Calculated properties

Formula  Symmetry  System  Theory  Remark  Result
Rb2CdFCl3(100)  Immm, orthorhombic  film thickness 11.1 Å  HSE06 hybrid DFT  -  CBM depth below vacuum 2.2 eV
CaFeO2Cl(100)  C2/m, monoclinic  film thickness 14.1 Å  HSE03  not the ground state  net magnetization 0.9 μB per atom
Ti2RuSi2  -  (100) thin film, around 9 Å in thickness, indices relative to the ordered structure's axes, outermost Ti exchanged for Ta  DFT (PBEsol)  -  work function 4.4 eV
MgIrGe  P4/nmm  -  HSE12  -  near-Fermi-level density of states (DOS, window half-width ≈ 0.2 eV) 0.330 states/eV per atom